Simulation summary

amorphous SiO2 with 4.1 OH/nm², RuO4 adsorbed on a full inhibitor layer of benzotriazole (bound by benzotriazole + OH* → C6H4N3* + H2O; 2.1 per nm²), less one molecule per cell,, in-plane cell area 1.45 nm², pressure of the gas 10 Pa / transition-state theory on rev-vdW-DF2//r²SCAN+rVV10 (remark: not checked against measurements; one patch of a glass that a learned potential made; the reference layer relaxed to a lower form; the slab has a lower form; with estimated vibrations) / log10 θ_mol,eq (fractional, non-reactive) at 250 °C -8.5